DFT results

Calculations on triclinic BaTa$_{2}$F$_{12}$ (P1) with DFT (r2SCAN) yield a ΔH$_{f}$ of -3.67 eV atom⁻¹.